First-principles data

BiSnSbTe₄, 2D form, -1.5% biaxial strain in its plane by WC => valence band maximum below the vacuum level 4.8 eV
Al3V3N8 (P-6) by PET-OMat-S (machine-learned potential) => C44 38.18 GPa